{"compound": "free-standing (011) slab of polar orthorhombic (Pca21) HfO2 with 8 cation layers", "system": "polar axis along c, 3 HF adsorbed on each surface per 37 Å² cell", "method": "r2SCAN+rVV10", "remark": "not checked against measurements", "mean bond length of OH bound to 3 cations (at the polarization's positive face) [Å]": 2.26, "mean Bader charge of OH bound to 3 cations (at the polarization's positive face) [e]": -0.67, "mean bond length of H2O bound to 1 cation (at the polarization's positive face) [Å]": 2.18, "mean Bader charge of H2O bound to 1 cation (at the polarization's positive face) [e]": 0.06}
{"compound": "free-standing (011) slab of monoclinic (P21/c) ZrO2 with 8 cation layers", "system": "each surface carrying 3 added HCl per 38 Å²", "method": "r2SCAN+rVV10", "remark": "not checked against measurements", "mean bond length of OH bound to 3 cations (at the surface) [Å]": 2.25, "mean Bader charge of OH bound to 3 cations (at the surface) [e]": -0.71, "mean bond length of H2O bound to 1 cation (at the surface) [Å]": 2.27, "mean Bader charge of H2O bound to 1 cation (at the surface) [e]": 0.03}